NaCl-type YTe was studied in PET-MAD-S 1.6 (machine-learned potential), where its modulus of rigidity (Hill average) equals 16.85 GPa, its Young's modulus (Voigt–Reuss–Hill average) equals 46.30 GPa, its single-crystal elastic constant C11 equals 147.7 GPa, its single-crystal elastic constant C12 equals 17.99 GPa and its single-crystal elastic constant C44 equals 3.51 GPa.
Zr₂HF (P-4m2, No. 115) (at a pressure of 6 GPa) was studied in DFT (PBE), where its D(E) averaged from about 0.2 eV below to about 0.2 eV above EF equals 0.439 states/eV per atom and its average Fermi velocity equals 3.370 10⁵ m/s.